{"formula": "Sr2Au3Al6", "sg": "P-62m, hexagonal", "xc": "DFT (r2SCAN)", "ε′(633 nm)": -8.9, "imaginary part of the relative permittivity at 633 nm": 14}